DFT results

[r²SCAN+rVV10] clean (0001) face of Al2O3 in the alpha phase, surface O atom (bonded to 3 Al, and to Cl of the adsorbate; 0.1 Å below the adsorbate-free surface's top heavy atom) beside reacted Cl2 (split into Cl (on O) and Cl (on Al)), surface concentration Γ = 0.73 nm⁻² (remark: other products may be lower): shortest bond length O-Al = 1.85 Å, longest bond length O-Al = 2.11 Å, bond length O-Cl (to the adsorbate) = 1.69 Å